1. CaAg2Au3 [R3m]: HSE formation energy per atom -0.36 eV/atom
2. scheelite-type BaWO4: HSE volume 17.0 Å^3/atom